Computed values

We ran ωB97X-D3(BJ) on the reactant complex of the gas-phase oxidative addition Ir(hfac)(CO) + CH3OH → IrH(CH3O)(hfac)(CO) (singlet; hfac: hexafluoroacetylacetonate) and found that its O-H distance (bond that the reaction breaks) is 0.97 Å, its O-H Mayer bond order (bond that the reaction breaks) is 0.93, its Ir-O distance (bond that the reaction forms) is 2.10 Å, its Ir-O Mayer bond order (bond that the reaction forms) is 0.42, its Ir-H distance (bond that the reaction forms) is 2.51 Å and its Ir-H Mayer bond order (bond that the reaction forms) is 0.00.
When the transition state of the gas-phase oxidative addition Ir(hfac)(CO) + H2O → IrH(hfac)(OH)(CO) (singlet path; hfac: hexafluoroacetylacetonate) is calculated with ωB97X-D3(BJ), the O-H distance (breaking bond) is 1.43 Å, the O-H Mayer bond order (breaking bond) is 0.31, the Ir-O distance (forming bond) is 2.04 Å, the Ir-O Mayer bond order (forming bond) is 0.72, the Ir-H distance (forming bond) is 1.60 Å and the Ir-H Mayer bond order (forming bond) is 0.73.